Cu9Hg4Be3Ge4Te20 (I-4) by r2SCAN -> atomic volume 27.5 A^3/atom
Zr5Ge2 (C2/c) by r2SCAN -> atomic volume 21.1 A^3/atom